Simulation summary

carbon (C) (space group Fd-3m) (in compression along [111], other stresses relaxed) was studied in r²SCAN, where its lateral strain ε_lat parallel to [1-10] at 24% axial shortening equals 4.0 %, its lateral strain ε_lat parallel to [1-10] at 26% axial shortening equals 5.1 %, its lateral strain ε_lat parallel to [1-10] at 27.2% axial shortening equals 6.4 %, its lateral strain ε_lat parallel to [1-10] at 27.7% axial shortening equals 7.1 %, its lateral strain ε_lat parallel to [1-10] at 28% axial shortening equals 7.5 % and its lateral strain ε_lat parallel to [1-10] at 28.5% axial shortening equals 8.2 %.
An ordered substitutional alloy with Cd occupying 1/8 of the Ga sites in gallium(III) arsenide (GaAs) (space group F-43m) (neutral Ga7CdAs8 cell of symmetry F-43m, in tension along [111], other stresses relaxed) was studied in r²SCAN, where its ε_trans along [1-10] at ε_axial = +15% equals -2.3 %, its ε_trans along [1-10] at ε_axial = +16.2% equals -2.3 % and its ε_trans along [1-10] at ε_axial = +17.5% equals -2.4 %.
Within r²SCAN, copper (Cu) (space group Fm-3m) (in compression along [110], other stresses relaxed) (remark: past the first instability in r2SCAN) is found to have a strain perpendicular to both the compression axis and [001] at 8% axial shortening of -0.7 %, a strain perpendicular to both the compression axis and [001] at 10% axial shortening of -1.0 %, a strain perpendicular to both the compression axis and [001] at 12% axial shortening of -0.9 %, a strain perpendicular to both the compression axis and [001] at 14% axial shortening of -1.0 %, a strain perpendicular to both the compression axis and [001] at 16% axial shortening of -0.7 % and a strain perpendicular to both the compression axis and [001] at 18% axial shortening of -0.7 %.
Within r²SCAN, RuAl (space group Pm-3m) (in compression along [110], other stresses relaxed) (remark: run without spin, though a magnetic state lies lower at the highest stress) is found to have a strain perpendicular to both the compression axis and [001] at 0.8% axial shortening of 0.1 %, a strain perpendicular to both the compression axis and [001] at 2% axial shortening of 0.3 %, a strain perpendicular to both the compression axis and [001] at 4% axial shortening of 0.6 %, a strain perpendicular to both the compression axis and [001] at 6% axial shortening of 0.9 %, a strain perpendicular to both the compression axis and [001] at 8% axial shortening of 1.4 % and a strain perpendicular to both the compression axis and [001] at 10% axial shortening of 1.9 %.
An ordered substitutional alloy with Sn occupying 1/8 of the Al sites in aluminium nitride (AlN) (space group P63mc) (wurtzite structure, neutral Al7SnN8 cell of symmetry P3m1, in tension along [0001], other stresses relaxed) was studied in r²SCAN (remark: run without spin, though a magnetic state lies lower at the highest stress), where its lateral strain normal to both the tensile axis and [2-1-10] at 11.9% elongation equals -1.6 % and its lateral strain normal to both the tensile axis and [2-1-10] at 12.5% elongation equals -1.6 %.
An ordered alloy with As on 1 of 32 Si sites in Si (space group Fd-3m) (neutral Si31As cell of symmetry I-43m, in tension along [111], other stresses relaxed) was studied in r²SCAN (remark: run without spin, though a magnetic state lies lower at the highest stress), where its ε_trans along [1-10] at ε_axial = +15% equals -1.7 %, its ε_trans along [1-10] at ε_axial = +17.5% equals -1.8 %, its ε_trans along [1-10] at ε_axial = +18.2% equals -1.8 %, its ε_trans along [1-10] at ε_axial = +18.8% equals -1.8 %, its ε_trans along [1-10] at ε_axial = +19.4% equals -1.8 % and its ε_trans along [1-10] at ε_axial = +20% equals -1.8 %.
Within r²SCAN, TiN (space group Fm-3m) (in tension along [111], other stresses relaxed) is found to have an ε_trans along [1-10] at ε_axial = +1% of -0.2 %, an ε_trans along [1-10] at ε_axial = +2.5% of -0.6 %, an ε_trans along [1-10] at ε_axial = +5% of -1.1 %, an ε_trans along [1-10] at ε_axial = +7.5% of -1.6 %, an ε_trans along [1-10] at ε_axial = +10% of -2.0 % and an ε_trans along [1-10] at ε_axial = +12.5% of -2.4 %.
Within r²SCAN, iridium (Ir) (space group Fm-3m) (under a constant hydrostatic tension of 2 GPa, in tension along [100], other stresses relaxed, stress and strain counted from the hydrostatic state) (remark: past the first instability in r2SCAN) is found to have an ε_trans along [010] at ε_axial = +27.5% of -5.4 % and an ε_trans along [010] at ε_axial = +30% of -5.8 %.
TiSi2 (space group Fddd) (C54 structure, axes b < a < c, in tension along [110], other stresses relaxed) was studied in r²SCAN, where its lateral strain normal to both the tensile axis and [001] at 14% elongation equals -1.1 %, its lateral strain normal to both the tensile axis and [001] at 14.6% elongation equals -1.2 %, its lateral strain normal to both the tensile axis and [001] at 15% elongation equals -1.4 %, its lateral strain normal to both the tensile axis and [001] at 15.3% elongation equals -1.4 %, its lateral strain normal to both the tensile axis and [001] at 15.6% elongation equals -1.6 % and its lateral strain normal to both the tensile axis and [001] at 16.2% elongation equals -1.7 %.
Within r²SCAN, an ordered substitutional alloy with Sc occupying 1/4 of the Ga sites in gallium(III) nitride (GaN) (space group P63mc) (wurtzite structure, neutral Ga3ScN4 cell of symmetry P3m1, Sc fills whole (0001) planes, in tension along [0001], other stresses relaxed) is found to have an ε_trans along [2-1-10] at ε_axial = +1% of -0.2 %, an ε_trans along [2-1-10] at ε_axial = +2.5% of -0.6 %, an ε_trans along [2-1-10] at ε_axial = +5% of -1.0 %, an ε_trans along [2-1-10] at ε_axial = +7.5% of -1.4 %, an ε_trans along [2-1-10] at ε_axial = +10% of -1.7 % and an ε_trans along [2-1-10] at ε_axial = +12.5% of -1.9 %.
Within r²SCAN, aluminium (Al) (space group Fm-3m) (under a constant hydrostatic pressure of 8 GPa, in tension along [111], other stresses relaxed, stress and strain counted from the hydrostatic state) is found to have a lateral strain normal to both the tensile axis and [1-10] at 15% elongation of -2.6 % and a lateral strain normal to both the tensile axis and [1-10] at 17.5% elongation of -2.8 %.
tungsten silicide (WSi2) (space group I4/mmm) (C11b structure, under a constant hydrostatic tension of 2 GPa, in tension along [100], other stresses relaxed, stress and strain counted from the hydrostatic state) was studied in r²SCAN (remark: past the first instability in r2SCAN), where its ε_trans along [010] at ε_axial = +15% equals -3.4 %, its ε_trans along [010] at ε_axial = +15.6% equals -3.7 %, its ε_trans along [010] at ε_axial = +16.2% equals -4.0 %, its ε_trans along [010] at ε_axial = +16.9% equals -4.5 % and its ε_trans along [010] at ε_axial = +17.5% equals -5.1 %.